DFT results

clean Cu(111), ordered monolayer of the thiol C11H24OS (R-SH → RS* + ½ H2, R = 11-hydroxyundecyl) by optB88-vdW on rev-vdW-DF2 geometries (remark: this kind of calculation missed its lab check; without the metal adatoms that real thiolates bind) -> packing density with the lowest energy per molecule among 3.64, 4.55 and 5.21 5.21 molecules/nm²
bare Cu2O(111), ordered monolayer of the thiol C11H24S (R-SH → RS* + H*, R = undecyl, H* on a surface anion) by BEEF-vdW on rev-vdW-DF2 geometries (remark: this kind of calculation missed its lab check; a non-stoichiometric surface may be more stable; at one density or more, the molecules pull a cation off the surface, and may etch it; at one density or more, includes a rearrangement of the surface) -> packing density with the lower energy per molecule (3.23 vs. 4.84) 3.23 molecules/nm²
α-Al2O3(0001) hydroxylated to 15.3 bridge-bonded OH per nm², ordered monolayer of the silanetriol C6H8O3Si (O-H* + R-Si(OH)3 → O-Si(OH)2R* + H2O, R = phenyl) by optB88-vdW on rev-vdW-DF2 geometries (remark: this kind of calculation missed its lab check; the silanes aren't cross-linked) -> packing density with the lower energy per molecule (3.41 vs. 5.11) 3.41 molecules/nm²
unfunctionalized TiN(100), ordered monolayer of the phosphonic acid C11H25O3P (R-PO(OH)2 → RPO3H* + ½ H2, R = undecyl) by r²SCAN+rVV10 on rev-vdW-DF2 geometries (remark: this kind of calculation missed its lab check) -> packing density with the lowest energy per molecule among 3.2, 3.74 and 4.48 4.48 molecules/nm²